Simulation summary

According to PBE, a SnCo2V(110) slab in Fm-3m (6.4 Å thick film) has a work function φ of 4.45 eV. At the PBEsol level, a Hf2MgN3I(110) slab in P4/mmm (11.2 Å thick film) shows a work function φ of 4.86 eV. According to PBE, the (010) surface of TaW3Si8 in Cmmm (7.9 Å film) has a work function φ of 4.41 eV. At the r2SCAN+rVV10 level, a NiPdGe2(100) slab in Pmn2_1 (7.0 Å thick film) shows a work function φ of 4.64 eV. According to PBEsol, a niobium diantimonide(110) slab in C2/m (13.4 Å thick film) has a work function φ of 4.68 eV. According to AM05, the (001) surface of rock-salt TiN in Fm-3m (10.5 Å film) has a work function φ of 2.77 eV. When TiN (Fm-3m) is measured, the work function is 4.7 eV. According to LDA, a 2D slab of NbYSe4 in P2/m (3L) has a work function φ of 5.92 eV. At the PBE level, the (11-20) surface of V2CO in R-3m (5.9 Å film) shows a work function φ of 3.86 eV. According to PBE, a Pt3Ge(010) slab in C2/m (11.7 Å thick film) has a work function φ of 5.25 eV. According to r²SCAN, a sheet of GaB3N3As in Cm (2 layers) (remark: doubtful) has a work function φ of 2.64 eV. According to LDA, a Ga2Ca(10-10) slab in P6_3/mmc (3.8 Å thick film) has a work function φ of 3.18 eV. At the PBEsol level, an Al atom occupying a Ge lattice site (AlGe) (site 2 of 2) in a sheet of GeAsSe (sublattice concentration 1/8) shows a work function φ of 5.61 eV. According to PBE, a slab model of the (110) surface of Au2La (thickness ≈ 8 Å) has a work function φ of 3.40 eV. At the PBE level, a GeSiC2(11-20) slab in R3m (9.5 Å thick film) shows a work function φ of 4.66 eV. According to r²SCAN, a BiSn(100) slab in I-4m2 (18.6 Å thick film) has a work function φ of 4.03 eV. At the LDA level, a ReSTe(001) slab in F-43m (10.0 Å thick film) shows a work function φ of 4.84 eV. According to PBEsol, the (001) surface of FeB in Cmcm (7.4 Å film) has a work function φ of 5.10 eV. In the lab, FeB (Pnma) shows a work function of 3.6 eV. According to PBEsol, the (11-20) surface of Nb2SC MAX phase in P63/mmc (8.2 Å film) has a work function φ of 4.10 eV. According to LDA, a Sn4Ni3(110) slab in C2/m (3.8 Å thick film) has a work function φ of 4.63 eV. At the WC level, the (001) surface of ScAu2 in I4/mmm (8.8 Å film) shows a work function φ of 4.46 eV. At the PBE level, the (11-20) surface of Y2CoAgBi2 in R3m (7.0 Å film) shows a work function φ of 3.75 eV. According to PBEsol, a (001) film of Ta (about 10 Å thick, with Ti for the outermost Ta) has a work function φ of 3.34 eV. According to PW91, an Al5Ni2CoRh2(100) slab in C2/m (11.7 Å thick film) has a work function φ of 4.08 eV. At the PBE level, the (001) surface of PtPd2 in I4/mmm (11.9 Å film) shows a work function φ of 5.08 eV. According to PBE, Cd substituting for Sc (next to 4 S and 2 Se) in a sheet of Sc4S3Se3 (1 in 8) (remark: doubtful) has a work function φ of 6.35 eV. According to PBEsol, a Ga3Os(001) slab in P4_2/mnm (16.9 Å thick film) has a work function φ of 4.64 eV. At the r²SCAN level, the (100) surface of Hf2Al3 in Fdd2 (9.5 Å film) shows a work function φ of 3.98 eV. According to r2SCAN+D3(BJ), a 2D slab of SnGeBi4Se8 in Cm (2L) (remark: doubtful) has a work function φ of 5.79 eV. At the r2SCAN+SOC level, a slab model of the (110) surface of AgSe (thickness ≈ 10 Å) shows a work function φ of 6.03 eV. According to PBE, a half-Heusler SnAuSc(110) slab in F-43m (6.9 Å thick film) has a work function φ of 4.26 eV. According to PBE, a FeB-type NiY(010) slab (8.2 Å thick film) has a work function φ of 3.39 eV. At the r²SCAN level, the (11-20) surface of Si3C in P3m1 (5.1 Å film) shows a work function φ of 5.32 eV.